Simulation summary

an isolated pair of neutral Mn and Pt atoms, lowest electronic state found, spin-unrestricted by scalar-relativistic PBE0 (remark: unlike r2SCAN's) -> net number of unpaired spins (1.4 Å apart) 3
Be + Ru system (two neutral atoms in free space), lowest-lying state found, unrestricted orbitals by scalar-relativistic Hartree-Fock (remark: unlike r2SCAN's) -> net number of unpaired spins (1 Å apart) 2, net number of unpaired spins (1.8 Å apart) 4